titanium orthosilicate in #88, lattice parameters set to ZrSiO4 values
functional: PBEsol
min. optical phonon freq. at Γ (imag. as negative): 137.6 cm⁻¹
mean electronic dielectric constant ε_∞: 6.591
n_avg (long-wavelength limit, mean over directions): 2.567
n_e − n_o: -0.082

AlBAs2 in P-4m2, +0.75% biaxial strain in the (001) plane
functional: HSE06
ε_zz (z normal to the (001) plane): -0.486 %

CuAu-ordered GaAlN2 in P-4m2, at 2.5 GPa
functional: PBE0
computed E_g: 5.00 eV

ScPt2Ag in #123
functional: PET-OMAD-S (machine-learned potential)
mean atomic volume: 16.4 Å³/atom